Computed values

[Boltzmann equation in r2SCAN] Al2Si7C7N2 in P3m1, temperature: 300, grain: 20: mean lattice thermal conductivity at 300 K by the Boltzmann equation in r2SCAN = 254.76 W/(m K), lattice thermal conductivity in its worst direction at 300 K by the Boltzmann equation in r2SCAN = 194.41 W/(m K), ratio of the best direction's lattice thermal conductivity to the worst's at 300 K by the Boltzmann equation in r2SCAN = 1.47, mean width of the phonons, as a share of their frequency, at 300 K by the Boltzmann equation in r2SCAN = 0.15 %, mean lattice thermal conductivity in r2SCAN at 300 K in grains of 20 nm = 29.37 W/(m K)